Calculated properties

With HSE06, we obtain for hole transport in TiPrNaO4 [P4/nmm, #129] a thermoelectric power at 300 K and a carrier density of 1e+18 cm⁻³ of 731 μV K⁻¹, a thermoelectric power at 300 K and a carrier density of 1e+19 cm⁻³ of 533 μV K⁻¹, a thermoelectric power at 300 K and a carrier density of 1e+20 cm⁻³ of 338 μV K⁻¹ and a thermoelectric power at 300 K and a carrier density of 1e+21 cm⁻³ of 163 μV K⁻¹.
Calculations on conduction-band electrons in BeSiAsP [Cc, #9] with HSE06 with spin–orbit coupling yield a thermoelectric power at 300 K and a carrier density of 1e+18 cm⁻³ of -493 μV K⁻¹, a thermoelectric power at 300 K and a carrier density of 1e+19 cm⁻³ of -297 μV K⁻¹, a thermoelectric power at 300 K and a carrier density of 1e+20 cm⁻³ of -121 μV K⁻¹ and a thermoelectric power at 300 K and a carrier density of 1e+21 cm⁻³ of -34 μV K⁻¹.